Pd2AuTl (#221); r2SCAN; atomic volume 17 Å³ per atom
AgCu2AsSe4 (#121); SevenNet-l3i5 (machine-learned potential); E_f -0.1 eV atom⁻¹
MnNi3Se2S2 (#35); HSE06; average DOS within approximately ±0.2 eV of the Fermi level 0.306 states/eV per atom
C10H10FeN4O10 (#2); B3LYP; largest atomic spin magnetic moment 3.580 Bohr magnetons
Sr2Cu2ZrSe5 (#12), -1.5% strain applied along the [010] axis; r2SCAN; d_max from Cu to its first coordination shell 2.455 Å; average transverse strain 0.390 %
Pd2As (#36), under biaxial strain of -3.6% in the (001) plane; r2SCAN; average DOS within approximately ±0.4 eV of the Fermi level 0.358 states/eV per atom; strain energy per atom 16.99 meV per atom; average of the two in-plane principal stresses (tension taken as positive) -4.713 GPa
MgCd3Se3Te (P3m1); r2SCAN; elastic stiffness constant C13 33.76 GPa; elastic stiffness constant C33 77.38 GPa; elastic stiffness constant C44 13.05 GPa; VRH Poisson's ratio 0.357; longitudinal wave speed c_L in a polycrystal 3.659 km/s; polycrystalline transverse sound velocity 1.724 km/s
LaLuAl2O6 (#164); PBEsol; atomic volume 12 Å³ per atom